* α-cristobalite SiO2(101) with 4.9 single silanols per nm², C atom (in a molecule with no bond to the surface; bonded to 3 H and C) of intact adsorbed HexSH, coverage 0.61 per nm²: PBEsol ΔSCF on r2SCAN+rVV10 geometries (remark: its lab check passed, but had no case like this) EB(C 1s) (adsorbate-free surface E_vac = 0, calibrated to one experimental line) 289.58 eV